Computed values

With r²SCAN+rVV10, we obtain for a short-circuited V(111)/ZrO₂(111)/V(111) capacitor with the film in the ferroelectric Pca2_1 phase (6 cation planes, bcc V strained to fit the film, abrupt monodomain, fluorite (cubic) polarization reference, planes counted outward from the interface P points away from) (remark: not checked against measurements; an electrode reconstructed) a DOS at the Fermi level in cation layer 1 of 0.12 per eV per cation, a DOS at the Fermi level in cation layer 2 of 0.0067 per eV per cation, a DOS at the Fermi level in cation layer 3 of 0.00047 per eV per cation, a DOS at the Fermi level in cation layer 4 of 0.00046 per eV per cation, a DOS at the Fermi level in cation layer 5 of 0.0081 per eV per cation and a DOS at the Fermi level in cation layer 6 of 0.13 per eV per cation. Calculations on an orthorhombic (Pca2_1) Hf₀.₅Zr₀.₅O₂(001) ferroelectric capacitor with Mo(110) electrodes at zero bias (8 cation planes thick, ordered alloy, bcc Mo strained to fit the film, abrupt single-domain model, polarization counted from cubic fluorite, with Mo in place of all the outermost cations and 1 O added for each outermost cation at its top interface, polarized toward the top interface, planes counted from the interface that the polarization points away from) with r²SCAN+rVV10 (remark: not checked against measurements) yield a DOS at the Fermi level in cation layer 1 of 0.076 per eV per cation, a DOS at the Fermi level in cation layer 2 of 0.0037 per eV per cation, a DOS at the Fermi level in cation layer 3 of 0.00020 per eV per cation, a DOS at the Fermi level in cation layer 4 of 2e-05 per eV per cation, a DOS at the Fermi level in cation layer 5 of 7.5e-05 per eV per cation and a DOS at the Fermi level in cation layer 6 of 0.0012 per eV per cation.